Simulation summary

Within RPA@r2SCAN, A15 Mo₃Ge is found to have an E_f of -0.2 eV per atom. As measured, it has a formation enthalpy of -21 kJ/mol.
Within HSE06, LaScZr2P4 [P21/m] (2 + 2 superlattice) is found to have a calculated bandgap energy of 0.0 eV.
Within PBEsol, FeCoRuGe [#156] (superlattice period 3 + 3) is found to have a near-Fermi-level density of states (DOS, window half-width ≈ 0.4 eV) of 0.850 states/eV per atom, a spin polarization near E_F of -29.49 %, a G_Hill of 84.15 GPa, a Hill Young's modulus E_H of 224.3 GPa, a largest local magnetic moment (spin contribution) of 2.907 μ_B and a polycrystalline Poisson's ratio ν (Hill average) of 0.333.
Within PBEsol, Mn₂Co₂SiGe [#164] (superlattice period 2 + 2) is found to have an E_f of -0.4 eV per atom.
Ru2NiPt8Au [Pmm2] (2 + 2 superlattice) was studied in HSE06 (remark: doubtful: it includes the strain energy of another functional's geometry), where its E_f equals 0.0 eV per atom.
Within HSE06, Y₂CuInC [#123] (remark: doubtful: it includes the strain energy of another functional's geometry) is found to have an E_f of -0.3 eV per atom.
Within vdW-DF-cx, V₄MnCrAl₂ [#115] (superlattice period 1 + 1) is found to have a near-Fermi-level density of states (DOS, window half-width ≈ 0.4 eV) of 1.136 states/eV per atom.
Within PET-OMAD-S (machine-learned potential), Ca₄Pt₄AlCd [#47] (superlattice period 1 + 1) is found to have an E_f of -0.9 eV per atom.
Sc₃InS₆ [#146] was studied in PBEsol, where its orientationally averaged effective hole mass (harmonic average) equals 0.464 m_e.
Within rev-vdW-DF2, Pt₃Rh₃Mg₄In₂ [#123] (superlattice period 1 + 1) (remark: doubtful) is found to have a near-Fermi-level density of states (DOS, window half-width ≈ 0.4 eV) of 0.277 states/eV per atom.
Within r2SCAN, Pt₅In [#65] is found to have a lattice parameter a of 4.025 angstrom, a lattice parameter b of 12.01 angstrom, a c-axis length of 3.958 angstrom, a volumetric mass density of 18.93 g/cm³, an avg. NN distance r_NN of 2.795 angstrom and a mean In–neighbor distance (12 nearest neighbors) of 2.829 angstrom.
Within HSE06, BaPbBr [#166] is found to have a calculated bandgap energy of 0.0 eV.
W₂BC₂ [#44] was studied in r2SCAN+rVV10 (remark: doubtful: it includes the strain energy of another functional's geometry), where its E_f equals 0.5 eV per atom.
Ba₃SrCa₄Sn₄ [#6] was studied in r2SCAN, where its calculated bandgap energy equals 0.5 eV.
Within r2SCAN, TiAu₂ [#139] is found to have a near-Fermi-level density of states (DOS, window half-width ≈ 0.4 eV) of 0.512 states/eV per atom, a spin polarization near E_F of 43.23 % and a largest local magnetic moment (spin contribution) of 0.451 μ_B.
Within OFR2, BaPtGaSnGe [#39] (superlattice period 1 + 1) (remark: doubtful: it includes the strain energy of another functional's geometry) is found to have an E_f of -0.7 eV per atom.